With r2SCAN+rVV10, we obtain for a surface Pd atom (bonded to 9 Pd, and to N and 3 Si of the adsorbate; 0.1 Å below the adsorbate-free surface's top heavy atom) beside reacted trisilylamine (split into H6NSi3 (on Pd) and 3 × H (on Pd)) on bare Pd(111) (coverage 0.95 per nm²) (remark: other products may be lower) a shortest bond length Pd-Pd of 2.68 Å, a longest bond length Pd-Pd of 2.82 Å, a bond length Pd-N (to the adsorbate) of 2.30 Å, a shortest bond length Pd-Si (to the adsorbate) of 2.64 Å and a longest bond length Pd-Si (to the adsorbate) of 2.68 Å.